PbCd3Se4 in R3m, #160; r2SCAN; heat of formation -0.7 eV/atom